DFT results

1. cristobalite-like GeSe2 (space group I-42d), interstitial W: DD-RSH-CAM nearest-neighbor W-Se distance (charge state +3) 2.56 angstrom, nearest-neighbor W-Se distance (charge state +2) 2.56 angstrom, nearest-neighbor W-Se distance (charge state +1) 2.48 angstrom, nearest-neighbor W-Se distance (charge state 0) 2.48 angstrom, nearest-neighbor W-Se distance (charge state -1) 2.29 angstrom, nearest-neighbor W-Se distance (charge state -3) 2.46 angstrom